Computed values

1. gas-phase reaction NbF$_{5}$ + H$_{2}$O$_{2}$ → Nb(OOH)F$_{4}$ + HF: ωB97X-D3(BJ) length of the newly formed Nb–O bond in the first product 1.97 Å, Mayer bond index for the Nb-O bond formed in the first product 1.23, first product's Hirshfeld charge on niobium 1.07 e, length of the newly formed H–F bond in the second product 0.93 Å, MBO(H–F) for the new bond in the second product 0.97
2. Nb(CH$_{3}$O)$_{4}$(CH$_{3}$)···Al(CH$_{3}$O)(CH$_{3}$)$_{2}$ product complex formed by gas-phase ligand exchange between Nb(CH$_{3}$O)$_{5}$ and Al(CH$_{3}$)$_{3}$, singlet state: ωB97X-D3(BJ) Nb–O separation for the bond that undergoes scission in the reaction 2.19 Å, Nb-O Mayer bond order (bond broken by the reaction) 0.33, Al–C separation for the bond that undergoes scission in the reaction 4.61 Å, Al-C Mayer bond order (bond broken by the reaction) 0.00, separation of the niobium and carbon atoms between which the reaction forms a bond 2.18 Å, Nb–C Mayer BO (bond made in the reaction) 1.12
3. Nb(CH$_{3}$O)$_{4}$Cl···SiH$_{2}$ClOCH$_{3}$ product complex formed by gas-phase ligand exchange between Nb(CH$_{3}$O)$_{5}$ and SiH$_{2}$Cl$_{2}$, singlet state: ωB97X-D3(BJ) Nb–O separation for the bond that undergoes scission in the reaction 2.20 Å, Nb-O Mayer bond order (bond broken by the reaction) 0.30, Si–Cl separation for the bond that undergoes scission in the reaction 3.54 Å, Si-Cl Mayer bond order (bond broken by the reaction) 0.00, separation of the niobium and chlorine atoms between which the reaction forms a bond 2.43 Å, Nb–Cl Mayer BO (bond made in the reaction) 0.97